Computed values

the reaction SiHCl3* → SiCl3* + H* on Ni-terminated δ-Ni2Si(100) (axes b < a < c) precovered with 5.7 CO per nm², 1.05 nm² cell by rev-vdW-DF2 (remark: the layer rearranges into a higher form than its reference, and a lower one may exist) → r(Si···H) of the scissile bond in the transition structure 2.20 Å, TS imaginary mode frequency with a frozen slab (absolute value) 335 cm^-1, transition-state net Bader charge of the adsorbate -0.12 e, ZPE correction to E<sub>a</sub>,fwd -0.06 eV
SiH<sub>3</sub>N(CH<sub>3</sub>)<sub>2</sub>* → SiH<sub>2</sub>N(CH<sub>3</sub>)<sub>2</sub>* + H* on Si-precovered Co/Si-terminated CoSi(100) (13.7 Si/nm²), surface cell area 1.17 nm² by rev-vdW-DF2 → r(Si···H) of the scissile bond in the transition structure 1.80 Å, TS imaginary mode frequency with a frozen slab (absolute value) 74 cm^-1, transition-state net Bader charge of the adsorbate -0.61 e, ZPE correction to E<sub>a</sub>,fwd -0.12 eV